Computed values

Calculations on TlTeS (P1) with HSE06 hybrid DFT yield a computed band gap of 1.66 eV.

Calculations on MgZn2STeSe (C2) with PBEsol+D3 yield a computed band gap of 1.34 eV.

Calculations on ilmenite-type ZnGeO3 (R-3) (+2.4% biaxial strain in the (0001) plane) with HSE06 hybrid DFT yield a computed band gap of 3.95 eV.

With HSE06 hybrid DFT, we obtain for SrGa2O4 (C2) (on the lattice of SrAl2O4) a computed band gap of 4.92 eV. Experiment gives unstrained SrGa2O4 (phase not stated) an optical gap of 4.7 eV (optical absorption).